First-principles data

When tetragonal (P42/nmc) Hf0.5Zr0.5O2 with Yb on 6.25% of the cation sites and compensating vacancies on 1.56% of the O sites (stress-free, one quasi-random Hf15Zr15Yb2O63 cell) is calculated with r²SCAN (remark: the same calculation in r2SCAN+rVV10 missed its lab check), the average clamped static dielectric constant is 58.7, the lowest principal static dielectric constant at constant strain is 20.1, the middle eigenvalue of the static dielectric tensor at fixed strain is 65.4 and the largest principal static dielectric constant at fixed strain is 90.6. We ran LAK ΔSCF on r²SCAN geometries on an O atom (bonded to 3 Hf at 1.95 to 2.19 Å; 2.3 Å from the defect's centre; 3.9 Å into the amorphous HfO2 from the electrode's outer plane) at interstitial O (1.7 Å into the amorphous HfO2 from the electrode's outer plane) in a stack of TiN(001)/a-HfO2/TiN(001) stack (remark: atoms' shifts narrowly missed their lab check; one small model of the interface; the stack has a lower, rebuilt form; includes a wider rearrangement of the stack; atoms move off their sites; the shift's zero is unsure by a few tenths of an eV) and found that its EB(O 1s) − ⟨EB⟩(O 1s in defect-free amorphous HfO2, 3–5.5 Å from the metal) is -0.69 eV. We ran optB88-vdW//rev-vdW-DF2 on a chemisorbed H atom on acac-modified Ru(10-15) (ligand density 1.8 nm⁻²) (1.69 nm² cell, acac: acetylacetonate) (remark: the same calculation in rev-vdW-DF2 missed its lab check on clean surfaces) and found that its formation energy referenced to gas-phase H2 is -0.55 eV. We ran HSE06 on an interstitial ruthenium atom in corundum (aluminum(III) oxide) (net magnetization 1 μB (q = +3), 0 μB (q = +2), metastable geometry for q = +2) (remark: such energies were too low in their lab check) and found that its classical (Franck-Condon) emission energy for radiative electron capture at charge +3 is 4.67 eV, its vertical absorption energy for exciting an electron from the defect at charge +2 to the conduction band is 6.84 eV, its vertical photoluminescence energy for hole capture at charge +2 is 1.27 eV and its E_abs for hole photoemission to the valence band from q = +3 (vertical) is 3.44 eV. When (Ca, Zr)-codoped w-AlN with Ca on 8.33% and Zr on 8.33% of cation sites ((0001) film, equibiaxial strain -1%, one SQS realization (Al40Ca4Zr4N48), single polarization domain) is calculated with LDA (remark: not checked against measurements), the elastic constant C11 is 331 GPa, the elastic constant C12 is 152 GPa, the elastic constant C13 is 126 GPa, the elastic constant C33 is 299 GPa and the elastic constant C44 is 89 GPa. When a Zn atom (with a share of the trapped electrons; neighbours O at 1.98, 2.01 and 2.04 Å; nearest metal Ga at 2.82 Å; 1.65 Å from the defect) at an O vacancy (charge 0; the missing O was bonded to 2 Ga and 1 Zn; nearest metals Ga at 1.6 Å, Zn at 1.6 Å, Ga at 1.7 Å, Zn at 3.1 Å and In at 3.3 Å) in amorphous InGaZnO4 is calculated with LAK on r²SCAN geometries (remark: such values missed their lab check; a learned potential made the glass), the nuclear quadrupole coupling constant C_Q of ⁶⁷Zn is 19.2 MHz and the quadrupolar asymmetry is 0.56. We ran harmonic transition-state theory on r²SCAN+rVV10//rev-vdW-DF2 on Rh(CH2CHCHCH2)(ads) → Rh(CH2CHCHCH)(ads) + H(ads) on the Rh(111) surface (remark: the same calculation in rev-vdW-DF2 missed its lab check on barriers; the slab's lower magnetic state isn't used) and found that its base-10 logarithm of the forward reaction rate constant in s⁻¹ at 200 °C is 10.0, its base-10 logarithm of the forward reaction rate constant in s⁻¹ at 300 °C is 10.5, its base-10 logarithm of the forward reaction rate constant in s⁻¹ at 400 °C is 10.8 and its log10 of the reverse rate coefficient in s⁻¹ per surface site at 300 °C, for unit coverages of the reacting species is 7.4. We ran r²SCAN+rVV10 on a Fe adatom on bare TiN(100) and found that its nearest-neighbour distance to N at the preferred adsorption site is 1.86 Å, its vertical adatom height in the most favourable adsorption site, referenced to the clean surface's outermost atom is 1.77 Å, its Bader charge at the most stable site is -0.07 e and its absolute value of the Hirshfeld-projected spin moment on the adatom, most stable site is 3.54 μB. We ran RPBE//r²SCAN+rVV10 on the reaction Ge2H6(g) + H* → GeH3* + GeH4(g) (exchange with a surface group; the molecule's Ge atom gives one of its own H atoms to the leaving group, and takes the surface's) at a surface Ge atom on (110) face of germanium capped with hydrogen atoms (1.36 nm² surface cell) (remark: not checked against measurements) and found that its pre-reaction adsorption energy, negative when bound is 0.17 eV, its energy of the separated products relative to the separated reactants is 0.05 eV, its reaction energy from separated reactants to adsorbed products, before desorption is 0.15 eV and its energy of desorption of the gaseous product is -0.10 eV. We ran LDA on antipolar orthorhombic (Pbca) Hf0.5Zr0.5O2 with Al on 12.5% of the cation sites and F on 6.25% of the anion sites (stress-free, one quasi-random Hf14Zr14Al4O60F4 cell) (remark: not checked against measurements) and found that its calculated electronic band gap (counting any defect levels) is 3.82 eV. When vanadium replacing silicon in 4H-carborundum [P63mc, hexagonal] (Si_k site, net magnetic moment 0 μB when the charge is +1 and 1 μB when it is 0) is calculated with HISS (remark: such values missed their lab check), the classical (Franck-Condon) emission energy for radiative electron capture at charge +1 is 2.27 eV, the vertical absorption energy for exciting an electron from the defect at charge 0 to the conduction band is 3.07 eV, the vertical photoluminescence energy for hole capture at charge 0 is 0.61 eV and the E_abs for hole photoemission to the valence band from q = +1 (vertical) is 1.41 eV. We ran optB86b-vdW on an antiparallel bilayer of ZrSe2 sliding from AbC AcB to AbC BaC stacking (under a vertical pressure of 4 GPa, sites lettered from the bottom, anions in capitals) (remark: not checked against measurements; sensitive to the choice of valence shells) and found that its potential energy barrier for sliding one layer over the other is 36.45 meV per unit cell, its energy barrier per unit area for interlayer sliding is 2.972 meV/Å^2 and its ideal interlayer shear strength is 684 MPa. When the reaction O-[C3H9Si]* + Zr(NMe2)4 → O-Zr(NMe2)3* + [C3H9Si]NMe2 (Zr(NMe2)4 = tetrakis(dimethylamido)zirconium) at a full inhibitor layer of (dimethylamino)trimethylsilane (bound by SiMe3(NMe2) + H* → SiC3H9* + C2H7N; 3.0 per nm²) on hydroxylated m-ZrO2(-111) with 4.5 bridging OH/nm² (in-plane cell area 1.33 nm², pressure of the gas 10 Pa) is calculated with transition-state theory on HSE06-D3(BJ)//r²SCAN+rVV10 (remark: not checked against measurements; a higher saddle may lie on the way; from a constrained structure, not a true saddle; with estimated vibrations), the log₁₀ of the net reaction rate per surface site (s⁻¹) at 150 °C, side reactions ignored is -42.6, the log₁₀ of the net reaction rate per surface site (s⁻¹) at 250 °C, side reactions ignored is -36.0 and the log₁₀ of the net reaction rate per surface site (s⁻¹) at 350 °C, side reactions ignored is -31.6. We ran transition-state theory on optB88-vdW//r²SCAN+rVV10 on the reaction Si-H* + Ru(EtCp)(dmpd) → Si-Ru(dmpd)* + EtCpH (with further changes of bonds; Ru(EtCp)(dmpd) = (2,4-dimethylpentadienyl)(ethylcyclopentadienyl)ruthenium) on Si(100)-(2×1), with one H on each dimer atom (1.18 nm² cell, gas at 10 Pa) (remark: r2SCAN+rVV10 missed its lab check on sticking probabilities; a lower path may exist; crowded by its periodic images; other bonds change too; the saddle covers only part of the step; with estimated vibrations) and found that its log₁₀ of the net reaction rate per surface site (s⁻¹) at 150 °C, side reactions ignored is -9.2, its log₁₀ of the net reaction rate per surface site (s⁻¹) at 250 °C, side reactions ignored is -7.6, its log₁₀ of the net reaction rate per surface site (s⁻¹) at 350 °C, side reactions ignored is -6.4 and its log₁₀ of the net reaction rate per surface site (s⁻¹) at 450 °C, side reactions ignored is -5.6. When the gas-phase dissociation ZnH(OEt) → ZnH + OEt is calculated with PBE0-D3(BJ)//ωB97X-D3(BJ) (remark: not checked against measurements; a structure keeps a stray imaginary mode), the 0 K bond dissociation energy is 3.47 eV. We ran HSE06 ΔSCF on r²SCAN+rVV10 geometries on a surface Hf atom (bonded to 6 O, and to N of the adsorbate; 1.6 Å below the adsorbate-free surface's top heavy atom) beside intact adsorbed pyridine on hydroxylated m-HfO2(-111) with terminal and bridging OH coverages of 2.3 and 2.3 nm⁻² (adsorption density 0.76 nm⁻²) (remark: its lab check passed, but had no case like this; less sure for a transition metal in a compound) and found that its XPS chemical shift of Hf 4f7/2 from the substrate component is 0.22 eV.